- LiNi2P2 in I4/mmm, +4.5% biaxial strain in the (001) plane, other dimensions held: HSE06 computed electronic band gap 0.0 eV
- FeS in P63/mmc: HSEsol (remark: doubtful) computed electronic band gap 0.7 eV; vs observed: FeS (P-62c): band gap 0.1 eV (p-type)
- EuC₂ (europium dicarbide) in I4/mmm, +3% isotropic strain within the (001) plane: PBEsol+U (remark: doubtful: the result may owe much to the strain of another method's geometry) computed electronic band gap 0.0 eV
- CsRbIn2I6 in Cm: DSH computed electronic band gap 4.4 eV
- Cu₂AlGaSe₂Te₂ in C2: GW (G₀W₀@HSE06) computed electronic band gap 1.7 eV
- PbGe₇ in R3: vdW-DF3-opt1 computed electronic band gap 0.0 eV
- Mg2AsI in R3m: HSE06 computed electronic band gap 1.9 eV
- GaAl₇As₈ in P3m1: HSE06 computed electronic band gap 2.1 eV